First-principles data

Compound, Space group, System, Method, Remark, Result
hafnium diselenide, -, freestanding sheet, DFT-r2SCAN, -, mean in-plane Young's modulus of the sheet 74.54 N/m
GeGa4Te7, No. 164, -, DFT-PBEsol, doubtful: it includes the strain energy of another functional's geometry, energy of formation -0.17 eV/atom
YInN2, No. 141, -, SevenNet-l3i5 (machine-learned potential), -, bulk modulus 144 GPa
Cd3S2Se, No. 10, "-2.4% (001) biaxial strain, out-of-plane dimension fixed", DFT-PBEsol, -, mean distance to the nearest neighbour 2.677 Å; shortest distance from Cd to its first shell of neighbours 2.646 Å; longest distance from Cd to its first shell of neighbours 2.745 Å